DFT results

HSE06 on r²SCAN geometries gives an O atom (bonded to 1 In, 1 Ga and 2 Zn; 2.73 Å from the defect) at interstitial H (charge -1; as H on metal; nearest metals In at 2.0 Å, In at 2.0 Å, Zn at 2.4 Å, Zn at 2.9 Å and In at 3.1 Å) in InGaZnO₄ in a low-density amorphous state at 5.53 g/cm³ (remark: such values missed their lab check; a learned potential made the glass; usually not the lowest form at this charge) a quadrupole coupling C_Q of ¹⁷O of -2.76 MHz.